DFT results

formula & space group & case & method & calculated band gap [eV] \\
\hline
InGa2Al2Sb5 & Imm2 & at 4 GPa & SCAN & 0.66 \\
Al$_{4}$CeY & F$\bar{4}$3m & - & rev-vdW-DF2 & 0.00 \\
Ag$_{3}$In$_{4}$ & I4/mmm & under biaxial strain of +1.5% in the (001) plane & PBE+D3(BJ) & 0.00 \\
hexagonal VReS2Te2 & P-6m2 & at 1 GPa & r2SCAN+rVV10 & 0.00 \\